Within r2SCAN+rVV10, tetrakis(dimethylamido)hafnium adsorbed on a full inhibitor layer of (dimethylamino)trimethylsilane (bound by SiMe3(NMe2) → SiC5H14N* + ½ H2; 2.2 per nm²), less one molecule per cell, on bare Ru(10-10) slab (0.92 nm² surface unit cell) (remark: not checked against measurements; crowded by its periodic images; its electronic state is in doubt; r2SCAN+rVV10's magnetism here may be an artefact) is found to have an adsorption energy for molecular (undissociated) adsorption, negative if favorable of -1.35 eV.